DFT results

Formula & Space group & Functional & Result \\
\hline
Cu-Zn compound Cu$_3$Zn$_5$ & Cmmm & r2SCAN meta-GGA & bare intraband plasma frequency ħω_p 9.28 eV; minimum principal-axis bare plasma energy ħω_p,min 9.21 eV; lowest plasmon energy 13.14 eV; −ε′/ε″ (633 nm) 0.21; α$_s$ (opaque sample) 23 %; visible light transmittance of a 10 nm film 29 % \\
SrAu10Ge2 & Fmmm & r2SCAN meta-GGA & bare intraband plasma frequency ħω_p 4.93 eV; minimum principal-axis bare plasma energy ħω_p,min 4.36 eV; −ε′/ε″ (633 nm) 0.84; α$_s$ (opaque sample) 29 %; visible light transmittance of a 10 nm film 26 %; width of the energy range where the principal components of Re ε differ in sign 0.00 eV \\
C15 NpRu$_2$ & - & r2SCAN meta-GGA & bare intraband plasma frequency ħω_p 3.98 eV; lowest plasmon energy 10.64 eV; −ε′/ε″ (633 nm) 0.22; α$_s$ (opaque sample) 33 %; visible light transmittance of a 10 nm film 13 %; average interband contribution to Im(ε) in the 800–2500 nm range 68 \\
Ta-Co-Ru-Ga compound TaCoRuGa & F$\bar{4}$3m & r2SCAN meta-GGA & bare intraband plasma frequency ħω_p 2.97 eV; lowest plasmon energy 19.79 eV; α$_s$ (opaque sample) 52 %; visible light transmittance of a 10 nm film 22 %; average interband contribution to Im(ε) in the 800–2500 nm range 17 \\
Zr$_5$Si (zirconium silicide) & Cmmm & r2SCAN meta-GGA & bare intraband plasma frequency ħω_p 3.74 eV; minimum principal-axis bare plasma energy ħω_p,min 2.23 eV; lowest plasmon energy 16.56 eV; −ε′/ε″ (633 nm) 0.09; α$_s$ (opaque sample) 39 %; visible light transmittance of a 10 nm film 20 % \\
NdRu₂P₂ & I4/mmm & r2SCAN meta-GGA & bare intraband plasma frequency ħω_p 4.73 eV; minimum principal-axis bare plasma energy ħω_p,min 3.99 eV; lowest plasmon energy 19.47 eV; α$_s$ (opaque sample) 49 %; visible light transmittance of a 10 nm film 32 %; width of the energy range where the principal components of Re ε differ in sign 0.00 eV \\
Ba-Pt-Al compound BaPt$_2$Al & R$\bar{3}$m & r2SCAN meta-GGA & bare intraband plasma frequency ħω_p 4.58 eV; minimum principal-axis bare plasma energy ħω_p,min 2.84 eV; lowest plasmon energy 23.56 eV; −ε′/ε″ (633 nm) 0.33; α$_s$ (opaque sample) 42 %; visible light transmittance of a 10 nm film 36 % \\
Fe2Ni & Cmcm & r2SCAN meta-GGA & bare intraband plasma frequency ħω_p 6.57 eV; minimum principal-axis bare plasma energy ħω_p,min 6.34 eV; lowest plasmon energy 14.87 eV; −ε′/ε″ (633 nm) 0.15; α$_s$ (opaque sample) 34 %; visible light transmittance of a 10 nm film 23 % \\
Y$_3$Ga$_3$AlGe$_2$ (yttrium gallium aluminum germanide) & P$\bar{6}$2m & r2SCAN meta-GGA & bare intraband plasma frequency ħω_p 2.43 eV; lowest plasmon energy 14.82 eV; −ε′/ε″ (633 nm) 0.07; α$_s$ (opaque sample) 39 %; visible light transmittance of a 10 nm film 18 %; width of the energy range where the principal components of Re ε differ in sign 0.00 eV \\
Ba-Mg-Zn-Al compound BaMgZn$_4$Al$_2$ & R$\bar{3}$m & r2SCAN meta-GGA & bare intraband plasma frequency ħω_p 5.17 eV; minimum principal-axis bare plasma energy ħω_p,min 3.28 eV; lowest plasmon energy 11.11 eV; −ε′/ε″ (633 nm) 0.25; α$_s$ (opaque sample) 34 %; visible light transmittance of a 10 nm film 17 % \\
Pd-Ag compound PdAg$_8$ & I4/mmm & r2SCAN meta-GGA & bare intraband plasma frequency ħω_p 7.07 eV; minimum principal-axis bare plasma energy ħω_p,min 6.62 eV; −ε′/ε″ (633 nm) 2.5; α$_s$ (opaque sample) 17 %; visible light transmittance of a 10 nm film 48 %; width of the energy range where the principal components of Re ε differ in sign 0.00 eV \\
BaGe$_2$Te$_4$ & I4/m & r2SCAN+rVV10 & bare intraband plasma frequency ħω_p 2.73 eV; minimum principal-axis bare plasma energy ħω_p,min 2.20 eV; lowest plasmon energy 11.77 eV; α$_s$ (opaque sample) 65 %; visible light transmittance of a 10 nm film 41 %; width of the energy range where the principal components of Re ε differ in sign 0.00 eV \\
Ni-Pd-Pt compound NiPd$_2$Pt & P4/mmm & r2SCAN meta-GGA & bare intraband plasma frequency ħω_p 6.65 eV; minimum principal-axis bare plasma energy ħω_p,min 6.50 eV; lowest plasmon energy 23.88 eV; −ε′/ε″ (633 nm) 0.90; α$_s$ (opaque sample) 24 %; visible light transmittance of a 10 nm film 20 % \\
Sr4AlSi3 & Pmm2 & r2SCAN meta-GGA & bare intraband plasma frequency ħω_p 2.12 eV; minimum principal-axis bare plasma energy ħω_p,min 0.42 eV; lowest plasmon energy 11.85 eV; α$_s$ (opaque sample) 61 %; visible light transmittance of a 10 nm film 33 %; width of the energy range where the principal components of Re ε differ in sign 0.21 eV \\
Au$_3$Bi$_2$Sb (gold bismuth antimonide) & Cmcm & r2SCAN+rVV10 & bare intraband plasma frequency ħω_p 6.80 eV; minimum principal-axis bare plasma energy ħω_p,min 6.48 eV; lowest plasmon energy 11.24 eV; −ε′/ε″ (633 nm) 0.68; α$_s$ (opaque sample) 26 %; visible light transmittance of a 10 nm film 28 % \\
In-Sn-Bi compound In$_2$Sn$_3$Bi$_2$ & Pnnm & r2SCAN+rVV10 & bare intraband plasma frequency ħω_p 5.25 eV; minimum principal-axis bare plasma energy ħω_p,min 4.08 eV; lowest plasmon energy 13.22 eV; −ε′/ε″ (633 nm) 1.4; α$_s$ (opaque sample) 17 %; visible light transmittance of a 10 nm film 13 % \\
Y2AuSn3 & Fmmm & r2SCAN meta-GGA & bare intraband plasma frequency ħω_p 3.40 eV; minimum principal-axis bare plasma energy ħω_p,min 2.57 eV; lowest plasmon energy 13.02 eV; −ε′/ε″ (633 nm) 0.18; α$_s$ (opaque sample) 41 %; visible light transmittance of a 10 nm film 22 % \\
YbAl$_2$Ge$_2$ (ytterbium aluminum germanide) & P$\bar{3}$m1 & r2SCAN meta-GGA & bare intraband plasma frequency ħω_p 2.71 eV; minimum principal-axis bare plasma energy ħω_p,min 1.84 eV; lowest plasmon energy 15.24 eV; α$_s$ (opaque sample) 58 %; visible light transmittance of a 10 nm film 30 %; width of the energy range where the principal components of Re ε differ in sign 0.00 eV \\
La-Cu-Zn compound LaCu$_2$Zn & R3m & r2SCAN meta-GGA & bare intraband plasma frequency ħω_p 5.01 eV; minimum principal-axis bare plasma energy ħω_p,min 3.72 eV; lowest plasmon energy 11.62 eV; −ε′/ε″ (633 nm) 0.82; α$_s$ (opaque sample) 34 %; visible light transmittance of a 10 nm film 35 % \\
Y$_2$NiSi$_3$ (yttrium nickel silicide) & Fmmm & r2SCAN meta-GGA & bare intraband plasma frequency ħω_p 3.40 eV; minimum principal-axis bare plasma energy ħω_p,min 3.19 eV; lowest plasmon energy 15.88 eV; α$_s$ (opaque sample) 52 %; visible light transmittance of a 10 nm film 29 %; width of the energy range where the principal components of Re ε differ in sign 0.00 eV \\
Pt-Cu compound Pt$_5$Cu$_2$ & C2/c & r2SCAN meta-GGA & bare intraband plasma frequency ħω_p 3.33 eV; minimum principal-axis bare plasma energy ħω_p,min 2.90 eV; −ε′/ε″ (633 nm) 0.67; α$_s$ (opaque sample) 27 %; visible light transmittance of a 10 nm film 19 %; width of the energy range where the principal components of Re ε differ in sign 0.00 eV \\
Ta-Nb-W compound Ta$_6$NbW$_2$ & C2/m & r2SCAN meta-GGA & bare intraband plasma frequency ħω_p 5.98 eV; minimum principal-axis bare plasma energy ħω_p,min 4.97 eV; lowest plasmon energy 22.96 eV; −ε′/ε″ (633 nm) 0.03; α$_s$ (opaque sample) 35 %; visible light transmittance of a 10 nm film 26 % \\
La-Cu-In compound LaCu$_2$In$_5$ & Immm & r2SCAN meta-GGA & bare intraband plasma frequency ħω_p 4.48 eV; minimum principal-axis bare plasma energy ħω_p,min 3.73 eV; lowest plasmon energy 11.77 eV; −ε′/ε″ (633 nm) 0.36; α$_s$ (opaque sample) 32 %; visible light transmittance of a 10 nm film 15 % \\
LaPt$_2$GaGe (lanthanum platinum gallium germanide) & P4/nmm & r2SCAN meta-GGA & bare intraband plasma frequency ħω_p 4.53 eV; minimum principal-axis bare plasma energy ħω_p,min 2.91 eV; lowest plasmon energy 14.15 eV; −ε′/ε″ (633 nm) 0.16; α$_s$ (opaque sample) 41 %; visible light transmittance of a 10 nm film 38 % \\
Pd6BiSe2 & I4mm & r2SCAN meta-GGA & bare intraband plasma frequency ħω_p 3.55 eV; minimum principal-axis bare plasma energy ħω_p,min 1.42 eV; −ε′/ε″ (633 nm) 0.24; α$_s$ (opaque sample) 40 %; visible light transmittance of a 10 nm film 27 %; width of the energy range where the principal components of Re ε differ in sign 0.00 eV \\
Sr-Au-Ga-Al compound SrAu$_2$GaAl & P4/nmm & r2SCAN meta-GGA & bare intraband plasma frequency ħω_p 5.08 eV; minimum principal-axis bare plasma energy ħω_p,min 3.76 eV; lowest plasmon energy 9.09 eV; −ε′/ε″ (633 nm) 0.44; α$_s$ (opaque sample) 32 %; visible light transmittance of a 10 nm film 25 % \\
Ti-Fe-Ga compound TiFe$_6$Ga & Cmmm & r2SCAN meta-GGA & bare intraband plasma frequency ħω_p 3.91 eV; minimum principal-axis bare plasma energy ħω_p,min 3.58 eV; lowest plasmon energy 16.26 eV; α$_s$ (opaque sample) 41 %; visible light transmittance of a 10 nm film 23 %; width of the energy range where the principal components of Re ε differ in sign 0.00 eV \\
Sr$_2$Pd$_4$AsP$_3$ & P$\bar{4}$m2 & r2SCAN meta-GGA & bare intraband plasma frequency ħω_p 4.09 eV; minimum principal-axis bare plasma energy ħω_p,min 2.54 eV; lowest plasmon energy 15.07 eV; −ε′/ε″ (633 nm) 0.85; α$_s$ (opaque sample) 39 %; visible light transmittance of a 10 nm film 50 % \\
Sr$_2$Zn$_4$InSi$_3$ (strontium zinc indium silicide) & P$\bar{4}$m2 & r2SCAN meta-GGA & bare intraband plasma frequency ħω_p 4.39 eV; minimum principal-axis bare plasma energy ħω_p,min 1.32 eV; lowest plasmon energy 13.03 eV; α$_s$ (opaque sample) 46 %; visible light transmittance of a 10 nm film 22 %; width of the energy range where the principal components of Re ε differ in sign 0.69 eV \\
ZrIr$_2$Si$_2$ (zirconium iridium silicide) & I4/mmm & r2SCAN meta-GGA & bare intraband plasma frequency ħω_p 5.18 eV; minimum principal-axis bare plasma energy ħω_p,min 4.52 eV; lowest plasmon energy 19.44 eV; α$_s$ (opaque sample) 45 %; visible light transmittance of a 10 nm film 31 %; width of the energy range where the principal components of Re ε differ in sign 0.00 eV \\
La-Ag-Sn compound La$_2$AgSn$_8$ & P4/mmm & r2SCAN meta-GGA & bare intraband plasma frequency ħω_p 5.00 eV; minimum principal-axis bare plasma energy ħω_p,min 4.66 eV; lowest plasmon energy 13.08 eV; −ε′/ε″ (633 nm) 1.1; α$_s$ (opaque sample) 24 %; visible light transmittance of a 10 nm film 22 % \\
Ti$_6$AlAs$_2$ (titanium aluminum arsenide) & P$\bar{6}$2m & r2SCAN meta-GGA & bare intraband plasma frequency ħω_p 2.08 eV; minimum principal-axis bare plasma energy ħω_p,min 1.58 eV; lowest plasmon energy 18.53 eV; −ε′/ε″ (633 nm) 0.37; α$_s$ (opaque sample) 44 %; visible light transmittance of a 10 nm film 33 % \\